BeBrCl₂Cs [Cc], +2.4% uniaxial strain along [100], other dimensions held
functional: PBEsol
static permittivity: 5.5

Ni₃Zn₂Al intermetallic [Cmmm]
functional: PBEsol
remark: without LO-TO splitting
top optical phonon: 331 cm⁻¹